HSE06+D3(BJ) predicts that the neutral point defect Pb_I (next to 1 Mn and 2 Pb) in PbMn₂I₆ [C2/m, #12] (vs. pure elements, 36 atoms/cell) (remark: doubtful: it includes the strain energy of another functional's geometry) has a formation energy of 3.6 eV.
BEEF-vdW predicts that the neutral point defect V_In (site 2 of 3) in In₃Ga₅TeSe₇ [P3m1, #156] (vs. pure elements, 48 atoms/cell) (remark: doubtful: it includes the strain energy of another functional's geometry) has a formation energy of 1.5 eV.
rev-vdW-DF2 predicts that the neutral point defect Al_Pt in PtNi₃Al₄ [I4/mmm, #139] (vs. pure elements, 32 atoms/cell) (remark: doubtful: it includes the strain energy of another functional's geometry) has a formation energy of 2.4 eV.
r2SCAN gives a neutral Ti-on-Ga antisite (next to 4 Ga, 1 Hf and 7 Ti) in HfTi5Ga6 [Immm] (36-atom cell, from the pure elements) a formation energy of 1.2 eV.
SevenNet-l3i5 (machine-learned potential) predicts that the neutral point defect Yᵢ in Y₈C₃NS₄ [R-3m, #166] (vs. pure elements, 32 atoms/cell) has a formation energy of 5.5 eV.
HSE06 predicts that the neutral point defect Ta_W (site 1 of 2) in TaW₄N₅ [Cm, #8] (vs. pure elements, 30 atoms/cell) (remark: doubtful: it includes the strain energy of another functional's geometry) has a formation energy of -2.6 eV.
r2SCAN gives the neutral point defect V_Nb in LiSc₂NbO₆ [R3, #146] (vs. pure elements, 40 atoms/cell) a formation energy of 17.0 eV.
LDA predicts that the neutral point defect Mgᵢ in SrMg₂WN₄ [Pmn2₁, #31] (vs. pure elements, 32 atoms/cell) (remark: doubtful: it includes the strain energy of another functional's geometry) has a formation energy of 3.6 eV.
LDA gives the neutral point defect Hᵢ in Sn₂Ge₂SSe₇ [Pm, #6] (vs. pure elements, 24 atoms/cell) (remark: doubtful: it includes the strain energy of another functional's geometry) a formation energy of -0.3 eV.
PET-MAD-S 1.6 (machine-learned potential) gives the neutral point defect V_W (next to 4 Mo and 4 Ta) in TaW₄Mo₃ [Pmmm, #47] (vs. pure elements, 32 atoms/cell) a formation energy of 2.6 eV.
PBEsol predicts that the neutral point defect Mg_Co in MgZrCo [Cmcm, #63] (vs. pure elements, 36 atoms/cell) (remark: doubtful) has a formation energy of 1.6 eV.
PBEsol predicts that the neutral point defect V_O in Ti₃PtO [I4/mcm, #140] (vs. pure elements, 40 atoms/cell) has a formation energy of 5.9 eV.